Boltzmann equation in PET-MAD, on a structure that the potential relaxed and DFT didn't run on InNi2Sc6 (space group #71), temperature: 300 (remark: without scattering by electrons; metallic, and in good metals electrons carry most of the heat; the lattice part leaves out scattering by electrons, so may be too high) finished: average lattice thermal conductivity at 300 K from the Boltzmann transport equation with a machine-learned potential = 1.92 W/mK, highest principal lattice thermal conductivity at 300 K from the Peierls–Boltzmann equation with a machine-learned force field = 2.02 W/mK, κ_L along the lowest-κ direction at 300 K (MLIP, BTE) = 1.73 W/mK, lattice thermal conductivity anisotropy ratio κ_max/κ_min at 300 K (BTE, machine-learned potential) = 1.17, average isotopically pure lattice thermal conductivity at 300 K (BTE, machine-learning potential) = 1.92 W/mK, a-axis lattice thermal conductivity at 300 K (BTE, machine-learned potential) = 2.00 W/mK
r²SCAN run on RhNa4O4 (space group #87) finished: max. atomic moment = 1.33 Bohr magnetons, saturation magnetization = 0.00 T, energy by which FM order is favored over the best competing order = -9 meV per magnetic atom
HSE06 run on stannite ZnCu2SiTe4 finished: calculated E_gap = 1.02 eV [experiment: band gap 1.47 eV (tetragonal)]
r²SCAN run on RuLi4H5 (space group #87) finished: formation energy per atom = -0.44 eV atom⁻¹
r²SCAN run on HfGaGe (space group Cmcm) finished: formation energy per atom = -0.49 eV atom⁻¹
r²SCAN run on Fe4TaHf (space group #164) finished: density = 11.52 g/cm3, E_compound − E_competing phases = 13 meV per atom, atomization energy per atom = 5.65 eV atom⁻¹, electronic density of states at the Fermi level N(E_F) = 0.70 per eV per atom
HSE06 run on bcc sulfur(VI) fluoride (space group #229) finished: calculated E_gap = 9.08 eV
r²SCAN+U+rVV10 run on Co(NO3)2·2H2O (space group P21/c) finished: incompressibility = 29 GPa
r²SCAN+rVV10 run on fluorite-type barium difluoride finished: density = 4.97 g/cm3, E_compound − E_competing phases = -836 meV per atom, atomization energy per atom = 5.56 eV atom⁻¹ [experiment: density 4.88 g/cm³ (single crystal), cohesive energy 5.29 eV per atom (fluorite)]
r²SCAN+rVV10 run on Be(OH)2 (space group P212121), (001) surface finished: E_surf = 0.89 J m-2
r²SCAN run on CuLiO2 (space group #12) finished: V_avg (vs. Li, lower cutoff 1.5 V) = 2.26 V, specific capacity Q for Li at potentials ≥ 1.5 V = 785 mAh/g, relative volume change upon reaction with lithium down to 1.5 V = 59 %, proportion of total capacity available from complete Cu reduction = 100 %
r²SCAN run on SrAl2Ge2O8 (space group P-3) finished: average volume per atom = 14.6 A^3/atom